Computed values

Compound & System & Method & Remark & Result \\
\hline
amorphous In-Zn oxide (In:Zn = 2:1) & In atom (with a share of the trapped electrons; neighbours O at 2.13, 2.13 and 2.33 Å; H at 2.24 Å; nearest metal In at 2.73 Å; 1.71 Å from the defect) at an O vacancy holding one H (charge -1; as H on metal; the missing O was bonded to 3 In; nearest metals In at 1.7 Å, In at 2.3 Å, In at 2.5 Å, In at 3.0 Å and In at 3.0 Å) & DFT (r2SCAN) & such values missed their lab check, which had only other elements; a learned potential made the glass; the structure isn't a minimum in HSE06; it may ionize in a larger cell; metals trap two of the electrons, and in HSE06 such forms are almost never as stable as charge +1 & ¹¹⁵In NMR quadrupolar coupling parameter C_Q -347 MHz; quadrupole asymmetry parameter η 0.51 \\
amorphous In-Ga-Zn oxide (In:Ga:Zn = 3:1:1) & In atom (bonded to 6 O; 3.78 Å from the defect) at an O vacancy (charge +2; the missing O was bonded to 2 In and 1 Ga; nearest metals Ga at 2.1 Å, In at 2.2 Å, In at 2.3 Å, In at 3.2 Å and Zn at 3.3 Å) & DFT (r2SCAN) & such values missed their lab check, which had only other elements; a learned potential made the glass; includes a lasting rearrangement of the glass; the sign means little, as η is near 1 & ¹¹⁵In NMR quadrupolar coupling parameter C_Q 100 MHz; quadrupole asymmetry parameter η 0.92 \\
amorphous indium-zinc oxide (5:1 In:Zn) & In atom (bonded to 5 O; 3.00 Å from the defect) at an O vacancy with one H 2.3 Å away (charge -1; as H on metal; the missing O was bonded to 1 In and 2 Zn; the metals nearest to the vacant site are Zn at 1.5 Å, Zn at 1.6 Å, In at 1.8 Å, In at 3.0 Å and In at 3.7 Å) & HSE06 on r2SCAN geometries & such values missed their lab check, which had only other elements; a learned potential made the glass; it may ionize in a larger cell; metals trap two of the electrons, and in HSE06 such forms are almost never as stable as charge +1 & ¹¹⁵In NMR quadrupolar coupling parameter C_Q 136 MHz \\
In$_2$O$_3$ in the amorphous phase & In atom (bonded to 5 O at 2.09 to 2.21 Å), defect-free, melt-quenched sample 7 & r2SCAN with semicore states & such values missed their lab check, which had only other elements; a learned potential made the glass & ¹¹⁵In NMR quadrupolar coupling parameter C_Q 214 MHz \\
amorphous indium-gallium oxide (2:1 In:Ga) & In atom (bonded to 6 O; to 5 O without the defect; 3.72 Å from the defect) at an O vacancy with one H 4.4 Å away (charge +1; as H on metal; the missing O was bonded to 1 In and 2 Ga; the metals nearest to the vacant site are Ga at 2.1 Å, Ga at 2.5 Å, In at 2.7 Å, In at 3.1 Å and Ga at 3.2 Å) & DFT (r2SCAN) & such values missed their lab check, which had only other elements; a learned potential made the glass & ¹¹⁵In NMR quadrupolar coupling parameter C_Q -190 MHz; quadrupole asymmetry parameter η 0.44 \\